DFT results

[DFT (r2SCAN)] tetragonal thorium ruthenium silicide ThRuSi₃ (space group I4mm): net magnetic moment = 0.00 μB per atom
[DFT (r2SCAN)] tetragonal Ti₂MoTl intermetallic (space group P4/mmm) (remark: the magnetic order is undecided): net magnetic moment = 0.00 μB per atom
[DFT (r2SCAN)] magnetoplumbite-type calcium hexaaluminate: net magnetic moment = 0.00 μB per atom
[DFT (r2SCAN)] tetragonal rubidium sodium oxide RbNaO (space group P4/nmm): net magnetic moment = 0.00 μB per atom
[DFT (r2SCAN)] Na5InCl8 (space group Cmmm): net magnetic moment = 0.00 μB per atom
[DFT (r2SCAN)] rhombohedral yttrium nickel oxide YNi₄O₈ (space group R-3m) (remark: the magnetic order is undecided): net magnetic moment = 0.08 μB per atom
[DFT (r2SCAN)] rhombohedral Mn₆Fe₇ intermetallic (space group R-3m): net magnetic moment = 0.00 μB per atom
[r²SCAN+U] MnB2O4 (space group P21/c): net magnetic moment = 0.00 μB per atom
[DFT-PBEsol] tetragonal strontium niobium oxide Sr₂Nb₅O₉ (space group P4/mmm): net magnetic moment = 0.00 μB per atom
[r²SCAN+rVV10] tetragonal ZnInAsSe (space group P-4m2): net magnetic moment = 0.00 μB per atom
[DFT (r2SCAN)] tetragonal titanium silicide Ti₂Si (space group I4/mcm): net magnetic moment = 0.00 μB per atom
[DFT (r2SCAN)] trigonal barium zinc fluoride BaZn₂F₆ (space group P-31m): net magnetic moment = 0.00 μB per atom
[hybrid DFT (HSE06)] hexagonal ErInO₃ (remark: 4f moments left out): net magnetic moment = 0.00 μB per atom
[DFT (r2SCAN)] tetragonal NaGeBO₄ (space group I-4): net magnetic moment = 0.00 μB per atom
[r²SCAN+rVV10] cubic barium polonide (space group Fm-3m): net magnetic moment = 0.00 μB per atom
[hybrid DFT (HSE06)] orthorhombic zinc aluminum chromium oxide ZnAlCrO₄ (space group Imma): net magnetic moment = 0.00 μB per atom